First-principles data

## Hf-Ga compound HfGa₂ (space group I4₁/amd, No. 141)
r2SCAN results
average vibrational frequency of the hafnium atoms: 122 cm-1
average vibrational frequency of the gallium atoms: 156 cm-1

## Ba2Mo3O10 (space group C2/m)
r2SCAN+U results
average vibrational frequency of the barium atoms: 89 cm-1
average vibrational frequency of the molybdenum atoms: 253 cm-1
average vibrational frequency of the oxygen atoms: 423 cm-1

## Cs₂HfGe₃O₉ (space group P6₃/m, No. 176)
r2SCAN results
average vibrational frequency of the cesium atoms: 64 cm-1
average vibrational frequency of the hafnium atoms: 158 cm-1
average vibrational frequency of the germanium atoms: 303 cm-1
average vibrational frequency of the oxygen atoms: 446 cm-1

## BiNiIO₆ (space group P3̄1c, No. 163)
r2SCAN results
average vibrational frequency of the bismuth atoms: 91 cm-1
average vibrational frequency of the nickel atoms: 235 cm-1
average vibrational frequency of the iodine atoms: 270 cm-1
average vibrational frequency of the oxygen atoms: 428 cm-1

## NaBrO₂·3H₂O (space group P1̄, No. 2)
r2SCAN+rVV10 results
average vibrational frequency of the sodium atoms: 200 cm-1
average vibrational frequency of the hydrogen atoms: 1697 cm-1
average vibrational frequency of the bromine atoms: 147 cm-1
average vibrational frequency of the oxygen atoms: 363 cm-1

## palladium(II) selenite (space group P2₁/m, No. 11)
r2SCAN+rVV10 results
average vibrational frequency of the palladium atoms: 192 cm-1
average vibrational frequency of the selenium atoms: 248 cm-1
average vibrational frequency of the oxygen atoms: 468 cm-1

## farringtonite Mg3(PO4)2 (space group P21/c)
r2SCAN results
average vibrational frequency of the magnesium atoms: 332 cm-1
average vibrational frequency of the phosphorus atoms: 657 cm-1
average vibrational frequency of the oxygen atoms: 527 cm-1

## calcium sulfide (Ca₆S₅) (space group C2/m, No. 12)
r2SCAN+rVV10 results
average vibrational frequency of the calcium atoms: 181 cm-1
average vibrational frequency of the sulfur atoms: 216 cm-1

## Li₄Ca₃Si₂N₆ (space group C2/m, No. 12)
r2SCAN results
average vibrational frequency of the lithium atoms: 459 cm-1
average vibrational frequency of the calcium atoms: 200 cm-1
average vibrational frequency of the silicon atoms: 509 cm-1
average vibrational frequency of the nitrogen atoms: 506 cm-1

## MgZrO3 (space group R3c)
r2SCAN results
average vibrational frequency of the magnesium atoms: 321 cm-1
average vibrational frequency of the zirconium atoms: 228 cm-1
average vibrational frequency of the oxygen atoms: 434 cm-1

## barium antimonide (Ba₅Sb₄) (space group Cmce, No. 64)
r2SCAN+rVV10 results
average vibrational frequency of the barium atoms: 76 cm-1
average vibrational frequency of the antimony atoms: 88 cm-1

## Co(VO)₂(PO₄)₂ (space group P2₁/c, No. 14)
r2SCAN+U results
average vibrational frequency of the cobalt atoms: 208 cm-1
average vibrational frequency of the vanadium atoms: 345 cm-1
average vibrational frequency of the phosphorus atoms: 644 cm-1
average vibrational frequency of the oxygen atoms: 503 cm-1

## CdGeO3 ilmenite (space group R-3)
r2SCAN results
average vibrational frequency of the cadmium atoms: 133 cm-1
average vibrational frequency of the germanium atoms: 276 cm-1
average vibrational frequency of the oxygen atoms: 472 cm-1

## Al2Te2Se (space group Imm2)
r2SCAN+rVV10 results
average vibrational frequency of the aluminum atoms: 289 cm-1
average vibrational frequency of the tellurium atoms: 106 cm-1
average vibrational frequency of the selenium atoms: 128 cm-1

## Ba2Cu2AlF12 (space group P-1)
r2SCAN results
average vibrational frequency of the barium atoms: 89 cm-1
average vibrational frequency of the copper atoms: 251 cm-1
average vibrational frequency of the aluminum atoms: 444 cm-1
average vibrational frequency of the fluorine atoms: 294 cm-1

## C₁₆H₁₄K₂N₆O₅ (space group C2, No. 5)
r2SCAN+rVV10 results
average vibrational frequency of the potassium atoms: 123 cm-1
average vibrational frequency of the carbon atoms: 874 cm-1
average vibrational frequency of the oxygen atoms: 444 cm-1
average vibrational frequency of the nitrogen atoms: 749 cm-1
average vibrational frequency of the hydrogen atoms: 1665 cm-1